First-principles data

r2SCAN+rVV10 predicts that a parallel bilayer of MoSi2N4 with its upper layer shifted 1/6 of the cell's long diagonal from AbBcBbA AbBcBbA stacking (under a vertical pressure of 8 GPa, sites lettered from the bottom, anions in capitals, AbBcBbA BcCaCcB is at 1/3) (remark: not checked against measurements) has an energy (enthalpy) relative to AbBcBbA BcCaCcB stacking of 114.63 meV per unit cell, an interlayer spacing between the facing atomic planes of 2.788 Å and an electrostatic potential step (vacuum above minus below) of 95.4 mV.